| Compound | Space group | Case | Theory | Remark | Result |
|---|---|---|---|---|---|
| the reaction HI* → H* + I* on Al/Ir-terminated IrAl(110) | - | - | harmonic transition-state theory on r²SCAN+rVV10//rev-vdW-DF2 | the same calculation in rev-vdW-DF2 missed its lab check on barriers; the saddle is mainly another motion than the bond's breaking | log10(k_f/s⁻¹) at 200 °C 12.2; log10(k_f/s⁻¹) at 300 °C 12.2; log10(k_f/s⁻¹) at 400 °C 12.2; log10 of the reverse rate coefficient in s⁻¹ per surface site at 300 °C, for unit coverages of the reacting species -5.0; log10 of the reaction probability per incident gas molecule at 300 °C 0.0 |
| clean, step-free C40 TaSi2(10-11) surface terminated by Si | - | termination whose top layer sits 0.50 Å above the next (Si/Ta) layer, primitive surface unit cell | PBEsol + SOC + Boltzmann transport | the same calculation in r2SCAN missed its lab check on pure metals | diffuse scattering fraction 1 - p (0 for specular scattering) 0.595; surface-scattering contribution to the resistivity–thickness product per surface, thick-film limit, averaged over current directions 24.03 μΩ cm nm; (ρ_film − ρ_0)·t/2 for a thick film with two identical surfaces, j ∥ [1-210] 16.37 μΩ cm nm; (ρ_film − ρ_0)·t/2 for a thick film with two identical surfaces, j ∥ [10-1-2] 31.70 μΩ cm nm; fraction of drift momentum lost in electron scattering, 1 - p, before relaxation (0 if specular) 0.581; (ρ − ρ_bulk)·d per surface of a thick film in the fully diffuse limit 40.36 μΩ cm nm |
| gas-phase dissociative ionization e⁻ + SiCl(NMe2)3 → SiCl(NMe2)2 + NMe2⁺ + 2 e⁻ | - | - | r²SCAN-D4//ωB97X-D3(BJ) | not checked against measurements; a ground state's spin is unsure; the ion is taken intact, though it has a lower isomer | minimum energy thermochemically required for the reaction at 0 K 12.41 eV |
| non-crystalline In-Zn oxide of metal composition In:Zn = 1:2 | - | O atom (bonded to 1 In and 3 Zn; 3.89 Å from the defect) at an O vacancy (charge +2; the missing O was bonded to 3 In and 2 Zn; nearest metals Zn at 2.2 Å, In at 2.4 Å, In at 2.4 Å, Zn at 2.4 Å and In at 2.6 Å) | LAK on r²SCAN geometries | such values missed their lab check; a learned potential made the glass | ¹⁷O QCC (C_Q) -2.90 MHz |
| NO overlayer on NiSi(111) with both Ni and Si exposed | - | simulation cell of 1.16 nm² in the surface plane | optB88-vdW//rev-vdW-DF2 | not checked against measurements; the surface itself rearranges | E_ads per adsorbate at 3.5 nm⁻² (average, negative = bound) -2.84 eV; E_ads per adsorbate at 4.3 nm⁻² (average, negative = bound) -2.79 eV; E_ads per adsorbate at 5.2 nm⁻² (average, negative = bound) -2.59 eV; E_ads per adsorbate at 6.9 nm⁻² (average, negative = bound) -2.32 eV; E_ads per adsorbate at 8.6 nm⁻² (average, negative = bound) -2.05 eV |
| complex of one oxygen vacancy and 2 hydrogen atoms near the a-Al2O3/a-InGaZnO4 interface | - | d_int = 1.4 Å (in a-Al2O3, from interface #2) | HISS | one site in one model; shallow levels aren't counted; the passivant doesn't stay bonded at the defect; includes a wider rearrangement of the stack | lowest-formation-energy charge state with the Fermi level at the valence band edge of amorphous InGaZnO4 4 e; stable charge state with the Fermi level at the conduction band minimum of a-InGaZnO4 2 e |
| single Cr adatom on suspended single-layer 1H-MoS2 in which one vertical S pair is replaced by O | - | - | RPBE on r²SCAN+rVV10 geometries | not checked against measurements; the path crosses beside the opening; assumes that the spin changes freely | activation energy for penetration of the sheet from the site where it lands 2.48 eV |
| a single Ir adatom on bare AlN(10-10) | - | - | GGA-PBEsol | the same calculation in r2SCAN+rVV10 missed its lab check on barriers; assumes that the spin changes freely along the path | hopping barrier along the easiest diffusion direction 0.559 eV; adatom migration barrier for hopping in the second most favourable direction 1.846 eV |
| bond scission of adsorbed CCHCHCHCC that gives CCHCCHCC* and H* on ruthenium (10-15) | - | - | optB88-vdW//rev-vdW-DF2 | not checked against measurements | reaction energy at infinite separation of the adsorbed species 0.65 eV |
| non-crystalline In–Ga–Zn oxide with [In]:[Ga]:[Zn] = 3:1:2 | - | In atom (neighbours O at 2.05, 2.06, 2.10 and 2.15 Å; nearest metal Zn at 3.22 Å; 5.03 Å from the defect) at an O vacancy (charge +1; the missing O was bonded to 2 In and 1 Ga; nearest metals In at 1.9 Å, In at 2.1 Å, Ga at 2.3 Å, In at 3.3 Å and In at 3.7 Å) | r²SCAN | a learned potential made the glass; it may ionize in a larger cell; this form is never the stable one in HSE06 | s-projected atomic spin population (PAW sphere) 0.002 electrons; n_p↑ − n_p↓ within the atomic PAW sphere 0.001 electrons; d-orbital spin population in the atom's PAW sphere 0.000 electrons |
| RuSi | Pm-3m | randomly placed interstitial O atoms, 2.8 per 100 lattice sites, atoms at rest, averaged over directions | PBEsol + Kubo-Greenwood | not checked against measurements | residual (zero-temperature) resistivity 53.1 μΩ·cm; ρ_res/c (c = defect concentration) 19 μΩ cm per % of sites |
| the gas-phase dissociative electron attachment e⁻ + ZnHI → ZnH⁻ + I | - | - | ωB97M-V//ωB97X-D3(BJ) | not checked against measurements | minimum energy thermochemically required for the reaction at 0 K 2.54 eV |
| hydrogen-terminated Si(001)-2×1 surface with SB steps in the non-rebonded configuration | - | reaction SiCl2(g) + H* → SiHCl2* (insertion in a surface bond) at a surface Si atom at a step's edge, 4.73 nm² slab cell | HSE06-D3(BJ)//r²SCAN+rVV10 | not checked against measurements | activation energy from the adsorbed state 0.52 eV; energy of the transition state above the separated reactants -0.16 eV; reverse reaction barrier 1.75 eV; effective energy barrier (largest climb from any state to any later state on the path) 0.52 eV |
| transition state of the gas-phase oxidative addition CoCp(CO) + NH3 → CoH(NH2)Cp(CO) | - | singlet reaction channel | ωB97X-D3(BJ) | - | modulus of the imaginary frequency ω‡ 954 cm^-1; overall charge on the first reactant's atoms by Hirshfeld (stockholder) partitioning 0.10 e |
| a-InGaZnO4 cooled at a rate of 270 × 10¹² K/s | - | O atom (bonded to 1 In, 2 Ga and 2 Zn; 3.69 Å from the defect) at an O vacancy (charge +2; the missing O was bonded to 1 In and 2 Zn; nearest metals Zn at 1.9 Å, Zn at 2.3 Å, In at 2.4 Å, Zn at 3.3 Å and In at 3.3 Å) | r²SCAN | such values missed their lab check; a learned potential made the glass | ¹⁷O QCC (C_Q) 2.93 MHz; electric field gradient asymmetry parameter 0.66 |
| Ge–H bond cleavage by F⁻ in the germanium cluster model GeH(GeH3)(OH)–H in aqueous solution | - | 3 additional explicit water molecules, 1 M etchant, associative mechanism | ωB97M-V/C-PCM//B3LYP-D4 | this method missed its lab check; no saddle was found, so a constrained structure stands in for it | free energy of the second transition state (Ge–H bond breaking) relative to the isolated reactants at 25 °C 138.2 kJ mol⁻¹ |
| HfCl4 adsorbed at the bare (001) face of β-Mo2N | - | molecularly adsorbed at 0.69 per nm² | vdW-DF2 | the same calculation in r2SCAN+rVV10 missed its lab check; the surface is metastable, as it has a lower form | ΔE_ads (negative means binding) -2.53 eV |
| NH2/NH-terminated β-Si3N4(0001) (6.0 NH2 nm⁻², 6.0 NH nm⁻²) | - | reaction N-H* + Si(OEt)4 → N-Si(OEt)3* + EtOH (first ligand exchange), 1.50 nm² slab cell | ωB97M-V//r²SCAN+rVV10 | not checked against measurements | adsorption energy of the reactant before it reacts (negative values mean binding) -0.89 eV; energy of reaction between isolated reactants and isolated products -0.19 eV; energy of reaction from isolated reactants to isolated products, at the best site identified -0.32 eV; energy of the adsorbed products relative to the separated reactants, before desorption -0.51 eV; desorption energy of the gas-phase product 0.31 eV |
| gas-phase reaction Si(NMe2)3(StBu) → Si(NMe2)3(SH) + Me2C=CH2 | - | - | transition-state theory on PBE0-D3(BJ) | not checked against measurements | log10 of the HPL rate constant k∞ in s⁻¹ at 200 °C -9.1; log10 of the HPL rate constant k∞ in s⁻¹ at 300 °C -5.1; log10 of the HPL rate constant k∞ in s⁻¹ at 400 °C -2.2 |
| gaseous AlMe2(NHtBu)⁺ | - | doublet, cation of: (tert-butylamido)dimethylaluminium | ωB97X-D3(BJ) | - | Hirshfeld atomic charge of Al 0.65 e; Hirshfeld group charge of each methyl ligand -0.09 e; Hirshfeld charge on the tert-butylamido ligand 0.54 e; Hirshfeld spin density on Al 0.03; Hirshfeld spin population per CH3 ligand 0.03; Hirshfeld spin population on the tert-butylamido ligand 0.92 |
| the reaction BC* → B* + C* on Si-terminated NbSi2(10-12) | - | - | harmonic transition-state theory on optB88-vdW//rev-vdW-DF2 | the same calculation in rev-vdW-DF2 missed its lab check on barriers; the saddle has no imaginary mode on a rigid slab; the surface itself rearranges; the barrier may be too low, as DFT didn't follow the whole path | log10(k_f/s⁻¹) at 200 °C -0.5; log10(k_f/s⁻¹) at 300 °C 1.8; log10(k_f/s⁻¹) at 400 °C 3.5; log10 of the reverse rate coefficient in s⁻¹ per surface site at 300 °C, for unit coverages of the reacting species 5.1 |
| aluminium (Al) | Fm-3m | substitutional-interstitial Cu-B pair (Cu on the Al site), 108-site cell, d_pair = 4.41 Å, 1 host neighbor in common, CN(B–Al) = 6 | r²SCAN | not checked against measurements; may not be converged with the k-mesh | pair binding energy (positive when binding is favorable) 0.018 eV |
| amorphous Al2O3 surface bearing 7.2 OH groups per nm² | - | reaction [C6H4N3]* + Mo(CO)6 → [C6H4N3]Mo(CO)5* + CO at a full inhibitor layer of benzotriazole (bound by benzotriazole + OH* → C6H4N3* + H2O; 3.6 per nm²), less one molecule per cell,, lateral cell area 1.11 nm², under 10 Pa of gas | transition-state theory on ωB97M-V//r²SCAN+rVV10 | not checked against measurements; an unconfirmed saddle; one patch of a glass that a learned potential made; the slab has a lower form; with estimated vibrations | k_B T² d ln k/dT for the reaction from the adsorbed state at 250 °C 1.34 eV; log10(k/s⁻¹) from the adsorbed state at 250 °C -0.6; log10 k_r (reverse reaction, k_r in s⁻¹) at 250 °C 3.3; log10 of the reactive sticking coefficient at 250 °C -10.7 |
| the reaction H2* + Cl* → HCl* + H* on Rh(111) | - | - | harmonic transition-state theory on optB88-vdW//rev-vdW-DF2 | the same calculation in rev-vdW-DF2 missed its lab check on barriers; only an estimate, as no saddle converged | log10 of the forward rate coefficient in s⁻¹ per surface site at 200 °C, for unit coverages of the reactants -1.2; log10 of the forward rate coefficient in s⁻¹ per surface site at 300 °C, for unit coverages of the reactants 1.2; log10 of the forward rate coefficient in s⁻¹ per surface site at 400 °C, for unit coverages of the reactants 3.0; log10 of the reverse rate coefficient in s⁻¹ per surface site at 300 °C, for unit coverages of the reacting species 8.1 |
| Al2BaSi2 | I4/mmm | cell and coordinates from the r²SCAN meta-GGA | GGA-PBEsol | - | Sharvin conductance per unit area through the (001) plane 0.205 ×10¹⁵ S/m²; Sharvin conductance per unit area through the (100) plane 0.233 ×10¹⁵ S/m²; Sharvin conductance per unit area through the (110) plane 0.242 ×10¹⁵ S/m²; Sharvin conductance per unit area through the (101) plane 0.234 ×10¹⁵ S/m²; Sharvin conductance per unit area through the (111) plane 0.244 ×10¹⁵ S/m² |
| non-crystalline In–Ga–Zn oxide with [In]:[Ga]:[Zn] = 1:1:2 | - | O atom (bonded to 1 In, 1 Ga and 2 Zn; 3.70 Å from the defect) at interstitial H (charge +1; as a hydroxyl; nearest metals Ga at 2.4 Å, Zn at 2.6 Å, Zn at 2.8 Å, Ga at 2.8 Å and In at 3.0 Å) | LAK on r²SCAN geometries | such values missed their lab check; a learned potential made the glass | ¹⁷O QCC (C_Q) 3.99 MHz |
| cleavage of surface-bound TiF into adsorbed Ti and F atoms on the Al-terminated (110) facet of γ-TiAl | - | - | r²SCAN+rVV10//rev-vdW-DF2 | the same calculation in rev-vdW-DF2 missed its lab check; the energy of spin polarization is rev-vdW-DF2's; the slab's lower magnetic state isn't used | E_a from the adsorbed reactant 1.20 eV |
| non-crystalline Ga-Zn oxide of metal composition Ga:Zn = 5:1 | - | O atom (neighbours Ga at 1.89 Å (which has 4 O), Ga at 1.89 Å (4 O), Ga at 1.90 Å (4 O); 2.45 Å from the defect) at an O vacancy (charge +1; the missing O was bonded to 3 Ga; nearest metals Ga at 1.8 Å, Ga at 2.0 Å, Ga at 2.3 Å, Ga at 3.2 Å and Ga at 3.7 Å) | LAK on r²SCAN geometries | a learned potential made the glass; this form is never the stable one in HSE06 | s-projected atomic spin population (PAW sphere) 0.009 electrons; n_p↑ − n_p↓ within the atomic PAW sphere 0.052 electrons |
| amorphous Ta2O5 with 4.7 OH per nm² | - | reaction O-H* + MoF6 → O-MoF5* + HF, 1.27 nm² cell | HSE06-D3(BJ)//r²SCAN+rVV10 | r2SCAN+rVV10 missed its lab check on barriers; a lower path may exist; a proton moves first, over the path's highest saddle; one patch of a glass that a learned potential made; the slab has a lower form | transition-state energy of a proton's move on adsorption (relative to the separated reactants) -0.75 eV |
| one extra Li atom in a BPSG network with three B and two P to every 14 Si | - | in charge state +1, mean value across supercells | DD-PBE0 on r²SCAN geometries | not checked against measurements; the glass is a bond-switching model | effective migration barrier over 10 Å, measured from the lowest site 1.69 eV |
| bare W(110) | - | reaction PC4H11O3* → PC4H10O2* + HO* at a full inhibitor layer of butylphosphonic acid (bound by BuPO3H2 → PC4H10O3* + ½ H2; 5.4 per nm²), 1.48 nm² cell | transition-state theory on r²SCAN+rVV10 | this method missed its lab check on layers' densities and losses; an unconfirmed saddle; faster ways of decomposing weren't searched; other bonds change too; the initial surface has a lower form; the product can fall back, so it assumes a further step that takes 1 s; the products may lie far above their lowest places; with estimated vibrations | log10 of the net rate per site in s⁻¹ at 150 °C, ignoring competing reactions 0.9; log10 of the net rate per site in s⁻¹ at 250 °C, ignoring competing reactions 0.8; log10 of the net rate per site in s⁻¹ at 350 °C, ignoring competing reactions 0.7; log10 of the net rate per site in s⁻¹ at 450 °C, ignoring competing reactions 0.6 |
| aqueous oxidation of the Si-H bond of SiH(SiH3)2-H (a cluster model of silicon) by H2O2 with HF | - | one-step oxidation mechanism, with 3 additional explicit waters, etchant as a preformed complex at 1 M | ωB97M-V/SMD//B3LYP-D4 | this method missed its lab check; B3LYP-D4 and ωB97M-V disagree, so the saddle may be misplaced; probably too high, as this functional overestimates saddles with a long O-O bond | activation free energy at 25 °C (largest rise from the reactants or any earlier minimum) 166.0 kJ mol⁻¹; log10 of the reaction rate per bond in 1/s from the Eyring equation at 25 °C with the preassociated etchant complex at 1 M -16.3 |